{"compound": "cubic Cu₄PdHf", "space_group": "#216", "method": "SOGGA11", "formation energy [eV per atom]": -0.29}
{"compound": "orthorhombic silicon carbide", "space_group": "#44", "system": "+0.75% biaxial strain in the (010) plane", "method": "HSE06 hybrid DFT", "calculated smallest direct gap [eV]": 2.553, "observed": "unstrained SiC (cubic, F-43m): smallest direct gap = 6.0 eV (300 K)"}